Calculated properties

compound & case & theory & remark & result \\
\hline
interstitial Cl in amorphous InGaZnO₄ (cooling rate of 270 × 10¹² K/s) & site where it relaxes to chloride at q = -1, with Cl–In bonds of 2.58 and 2.71 Å, Fermi level at the CBM, referenced to ½Cl₂ & r2SCAN & a learned potential made the glass; not checked against measurements; one site in one model & formation energy in charge state -1 -1.67 eV \\
N-doped amorphous In-Zn-O (one N_O, In:Zn = 1:2) & host O site with Zn/In/Zn/In neighbours originally at 2.00/2.08/2.09/2.09 Å, EF at CB minimum, w.r.t. ½N₂ and ½O₂ & r2SCAN & a learned potential made the glass; not checked against measurements, and a related check on crystals missed; one site in one model; may include the glass's own relaxation & formation energy in charge state +1 4.66 eV; formation energy in charge state -1 4.30 eV \\
Ru(Me-amd)2(CO) adsorbed on Ru(10-11) & Me-amd: N,N'-dimethylacetamidinate & RPBE//rev-vdW-DF2 & the same calculation in rev-vdW-DF2 missed its lab check & formation energy (reference states: Ru(s), CH₄(g), NH₃(g), H₂O(g), H₂(g)) 11.80 eV \\
NHN adsorbed on Pt(111) & - & r²SCAN+rVV10//rev-vdW-DF2 & the same calculation in rev-vdW-DF2 missed its lab check & formation energy relative to NH₃(g) and H₂(g) 1.98 eV \\
atomic Si adsorbed on Si-terminated CoSi2(111) precovered with 16.1 Si per nm² & 1.12 nm² cell & RPBE//rev-vdW-DF2 & the same calculation in rev-vdW-DF2 missed its lab check on clean surfaces & formation energy relative to SiH₄(g) and H₂(g) 0.41 eV; adsorption energy penalty vs. the clean surface (positive = weaker binding) 0.57 eV \\
SiIOH adsorbed on Si-terminated Mo3Si(110) & - & optB88-vdW//rev-vdW-DF2 & the same calculation in rev-vdW-DF2 missed its lab check & formation energy ΔEf with respect to gaseous H₂O, SiH₄, HI and H₂ -2.70 eV \\
F_O in amorphous In-Ga-Zn-O (In:Ga:Zn = 1:1:4) & O site, pre-defect bonds 1.85/1.85 Å to Ga and 1.92 Å to Zn, EF = EC, vs. ½F₂ and ½O₂ & DD-PBE0 & a learned potential made the glass; not checked against measurements; one site in one model & formation energy in charge state +1 0.08 eV \\
SiH₂F on Si-terminated C54-TiSi₂(111) & - & rev-vdW-DF2 & this method missed its lab check & reaction energy to form it from the gases HF, SiH₄ and H₂ -1.54 eV \\
Ni(C₂H₄)Cl adsorbate on the Al/Ni-terminated NiAl(110) facet & - & optB88-vdW//rev-vdW-DF2 & the same calculation in rev-vdW-DF2 missed its lab check & formation energy ΔEf with respect to solid nickel and gaseous CH₄, HCl and H₂ 0.54 eV \\
Ti(CH3CH(CH3)O)3(NH3) adsorbed on N/Ti-terminated TiN(100) & - & r²SCAN+rVV10//rev-vdW-DF2 & the same calculation in rev-vdW-DF2 missed its lab check & formation energy (reference states: Ti(s), CH₄(g), H₂O(g), NH₃(g), H₂(g)) -0.08 eV \\
N_O in amorphous In-Ga-Zn-O (In:Ga:Zn = 1:2:1) & mean over sites, Fermi level at the conduction band minimum, against ½N₂ and ½O₂ & HSE06 (relaxed in HSE06) & a learned potential made the glass; not checked against measurements, and a related check on crystals missed & formation energy in charge state +1 5.61 eV; formation energy in charge state 0 4.60 eV; formation energy in charge state -1 3.60 eV \\
W(CH₃)₃(CH)(ads) on W(110) & - & rev-vdW-DF2 & this method missed its lab check & reaction energy of formation from solid tungsten, gaseous CH₄ and gaseous H₂ 1.73 eV \\
Mo(HF)NF4 adsorbed on Mo/N-terminated β-Mo2N(001) & - & RPBE//rev-vdW-DF2 & the same calculation in rev-vdW-DF2 missed its lab check; some starts fell apart, so it may be short-lived & formation energy ΔEf with respect to solid molybdenum and gaseous HF, NH₃ and H₂ -2.11 eV \\
COOH adsorbed on Mo/Si-terminated tetragonal MoSi2(110) & - & RPBE//rev-vdW-DF2 & the same calculation in rev-vdW-DF2 missed its lab check & reaction energy to form it from the gases H₂O, CH₄ and H₂ 1.93 eV \\
interstitial O in amorphous Ga-Zn oxide (Ga:Zn = 5:1) & at a site where it rests at charge 0 as a peroxide ion, with O bonded to Ga at 1.94 Å, Ga at 2.27 Å, and O bonded to Ga at 1.92 Å, Zn at 2.25 Å, Ga at 2.32 Å, Fermi level at the conduction band minimum, against ½O2 & r2SCAN & a learned potential made the glass; not checked against measurements, and a related check on crystals missed; one site in one model & formation energy in charge state 0 1.16 eV; formation energy in charge state -2 -2.01 eV \\
interstitial O₂ in a-InGaZnO with In:Ga:Zn = 10:1:1 & next to a cavity, relaxed structure at charge 0: triplet O₂ bound to Zn through one O at 2.49 Å, second O not metal-bound, EF at CBM, vs. O₂(g) & HSE06 & a learned potential made the glass; not checked against measurements, and a related check on crystals missed; without dispersion; one site in one model & formation energy in charge state 0 1.05 eV \\